DFT results

[r2SCAN meta-GGA] Be1 Cu1 P1 (space group P4/nmm): heat of formation = -0.22 eV atom⁻¹
[r2SCAN+rVV10] O6 P2 Ti1 (space group R-3): V/N = 12.8 Å3/atom
[HSE06 hybrid DFT] Al1 Na3 P2 (space group Ibam): theoretical smallest direct band-gap energy Eg,dir = 2.35 eV
[DD-r2SCANH with spin-orbit coupling] alpha-cesium chloride: theoretical E_gap = 8.48 eV [experimental value: band gap 8.3 eV]